Simulation summary

Compound	Space group	Theory	Result
pyrochlore gadolinium hafnate	-	r2SCAN meta-GGA	density ρ 8.91 g/cc; formation energy ΔEcp relative to the most competing phases -2 meV per atom; cohesive energy 7.51 eV/atom
monoclinic NiIr2O5	Cm	r2SCAN+U	formation energy from the elements -1.0 eV/atom